Calculated properties

wurtzite aluminium nitride, Ge dopant on an Al site next to a Ge dopant on an Al site, charge +1, spin 1/2, about Cs symmetry, nucleus: Al with 4 N at 1.88 to 1.90 Å, 3.16 Å from the atom with the most spin, mean of 2 alike | PBEsol on HSE06 geometries (remark: this charge is never the stable one) | aluminum-27 nuclear quadrupole coupling eQV_zz/h -2.19 MHz | Voronoi spin population of the atom 0.009 electrons